| Formula | Symmetry | Case | Method | Remark | Substitution energy E_sub [eV] |
|---|---|---|---|---|---|
| Na3TeF | Pm-3m | I substituting for Te, 1 in 8 | HSE06 hybrid DFT | doubtful: it includes the strain energy of another functional's geometry | 1.71 |